DFT results

YLuNb$_{2}$O$_{8}$ [C2] ((1,1) superlattice) was studied in hybrid DFT (HSE06), where its average distance from Y to its 8 nearest neighbors equals 2.351 Å and its average distance from Lu to its 8 nearest neighbors equals 2.336 Å.
YBiO4 [C2/c] was studied in hybrid DFT (HSE06), where its average distance from Y to its 8 nearest neighbors equals 2.370 Å.